DFT results

RPBE run on epsilon-cobalt monosilicide, Ge_{Co} (remark: not checked against measurements) finished: defect relaxation volume = 9.0 Å3, rate of change of formation energy with (001) in-plane biaxial tensile strain = -141 meV/%, slope of defect formation energy vs. axial tensile strain, uniaxial stress in the [100] direction = -51 meV/%
HSE06 (relaxed in HSE06) run on amorphous gallium zinc oxide (Ga:Zn = 1:5 in atomic ratio) with interstitial oxygen, at a site where it rests at charge 0 as a peroxide ion, with O bonded to Zn at 1.93 Å, Zn at 2.08 Å, and O bonded to Zn at 1.94 Å, Zn at 1.98 Å (remark: a learned potential made the glass; not checked against measurements, and a related check on crystals missed; one site in one model; includes a lasting rearrangement of the glass; a lower form of another sort isn't counted) finished: effective two-electron correlation energy (U_eff) = -1.36 eV
DFT (r2SCAN) run on N dopant at the O site of amorphous In-Zn-O with cation ratio In:Zn = 1:2, at an O site originally bonded to Zn at 1.93 Å, Zn at 2.07 Å, Zn at 2.07 Å, Zn at 2.15 Å, Zn at 2.16 Å (remark: a learned potential made the glass; not checked against measurements, and a related check on crystals missed; one site in one model) finished: E(-/+) - E_VBM = 0.39 eV
transition-state theory on ωB97M-V//r²SCAN+rVV10 run on amorphous SiO2 surface bearing 4.1 OH groups per nm², reaction OH* + OctPO3H2 → C8H18O3P* + H2O (OctPO3H2 = octylphosphonic acid), 2.90 nm² cell, gas at 10 Pa (remark: r2SCAN+rVV10 missed its lab check on sticking probabilities; one patch of a glass that a learned potential made; the slab has a lower form; with estimated vibrations) finished: log10 of net reaction events per site per second at 150 °C, disregarding competing reactions = 0.4, log10 of net reaction events per site per second at 250 °C, disregarding competing reactions = 1.8, log10 of net reaction events per site per second at 350 °C, disregarding competing reactions = 0.7, log10 of net reaction events per site per second at 450 °C, disregarding competing reactions = -0.1
transition-state theory on r²SCAN+rVV10 with PBEsol's prefactor run on Ru monomer on Mo(110) with a quarter of the first-layer atoms replaced by Cr (remark: not checked against measurements; the added element's arrangement is assumed) finished: adatom hop rate per path along the easy diffusion direction at 25 °C = 8.3 s⁻¹, adatom hop rate per path along the easy diffusion direction at 100 °C = 1600 s⁻¹, adatom hop rate per path along the easy diffusion direction at 250 °C = 660000 s⁻¹, adatom hop rate per path along the easy diffusion direction at 400 °C = 1.8e+07 s⁻¹
hybrid DFT (HSE06) run on β-trisilicon tetranitride, C_{N}, on the N site with 3 Si neighbours at a mean 1.73 Å, net spin 0 μB at charge +1 and 1 μB at charge 0 (remark: one vibration describes it poorly; such barriers missed their lab check, and real ones can be far lower) finished: classical activation energy for electron capture at charge +1, from the CC diagram = 0.53 eV, classical barrier to hole trapping by the defect in charge state 0, from configuration-coordinate curves = 0.01 eV
harmonic transition-state theory on rev-vdW-DF2 run on reaction Ti(N(CH3)2)(Cp)* → Ti(Cp)* + N(CH3)2* on Si-terminated TiSi(210) (axes b < c < a) (remark: this method missed its lab check on barriers) finished: lg(k_fwd/s⁻¹) at 200 °C = 2.2, lg(k_fwd/s⁻¹) at 300 °C = 4.3, lg(k_fwd/s⁻¹) at 400 °C = 5.8, log10 of the backward rate constant in site⁻¹ s⁻¹ at 300 °C and unit coverages = 10.6
HSE06-D3(BJ)//r²SCAN+rVV10 run on clean Si(001)-2×1, strained by −3.0% in its plane, reaction AsH3(g) → AsH2* + H* (dissociative adsorption) at the two atoms of one dimer (bare Si and bare Si), 2.22 nm² cell (remark: not checked against measurements) finished: E_ads before reaction (negative = bound) = -1.25 eV, E_rxn (product vs. separated reactants) = -2.56 eV